Computed values

When the magnesium cadmium zinc telluride MgCdZn2Te4 (space group I-42m) is calculated with DFT-r2SCAN, the Fröhlich effective mass for holes is 0.55 m_e and the electron effective mass in the Fröhlich model is 0.14 m_e. When ZnGeO3 ilmenite is calculated with DFT-r2SCAN, the Fröhlich effective mass for holes is 2.9 m_e and the electron effective mass in the Fröhlich model is 0.26 m_e. When Cu3NbSe2S2 (space group Cmm2) is calculated with DFT-r2SCAN, the Fröhlich effective mass for holes is 0.78 m_e and the electron effective mass in the Fröhlich model is 1.2 m_e. When the magnesium cadmium selenide MgCdSe2 (space group P-4m2) is calculated with DFT-r2SCAN, the Fröhlich effective mass for holes is 0.79 m_e and the electron effective mass in the Fröhlich model is 0.17 m_e. When antifluorite Mg2Si is calculated with DFT-r2SCAN, the Fröhlich effective mass for holes is 0.52 m_e and the electron effective mass in the Fröhlich model is 0.28 m_e. When the yttrium scandium oxide YSc3O6 (space group P21/m) is calculated with DFT-r2SCAN, the Fröhlich effective mass for holes is 1.6 m_e and the electron effective mass in the Fröhlich model is 1.1 m_e. When the cesium erbium cadmium telluride CsErCdTe3 (space group Cmcm) is calculated with DFT-r2SCAN, the Fröhlich effective mass for holes is 0.53 m_e and the electron effective mass in the Fröhlich model is 0.61 m_e. We ran DFT-r2SCAN on rhombohedral YOF (space group R-3m) and found that its Fröhlich effective mass for holes is 4.0 m_e and its electron effective mass in the Fröhlich model is 1.9 m_e. We ran DFT-r2SCAN on CaC2-type BaO2 and found that its Fröhlich effective mass for holes is 3.3 m_e and its electron effective mass in the Fröhlich model is 0.62 m_e. We ran DFT-r2SCAN on Ba2ZnSbP (space group P21/m) and found that its Fröhlich effective mass for holes is 0.33 m_e and its electron effective mass in the Fröhlich model is 0.61 m_e. When half-Heusler ScNiSb is calculated with DFT-r2SCAN, the Fröhlich effective mass for holes is 0.48 m_e and the electron effective mass in the Fröhlich model is 0.98 m_e. We ran DFT-r2SCAN on the strontium tin sulfide Sr2SnS4 (space group Ama2) and found that its Fröhlich effective mass for holes is 1.9 m_e and its electron effective mass in the Fröhlich model is 0.51 m_e. We ran DFT-r2SCAN on Zn4SeS3 (space group P-43m) and found that its Fröhlich effective mass for holes is 0.73 m_e and its electron effective mass in the Fröhlich model is 0.18 m_e. When tetragonal GeO2 is calculated with DFT-r2SCAN, the Fröhlich effective mass for holes is 1.4 m_e and the electron effective mass in the Fröhlich model is 0.27 m_e. When the barium strontium lead fluoride BaSr2PbF8 (space group I4/mmm) is calculated with DFT-r2SCAN, the Fröhlich effective mass for holes is 5.0 m_e and the electron effective mass in the Fröhlich model is 1.8 m_e. When Ag2ZnSnS4 (space group I-4) is calculated with DFT-r2SCAN, the Fröhlich effective mass for holes is 0.61 m_e and the electron effective mass in the Fröhlich model is 0.16 m_e.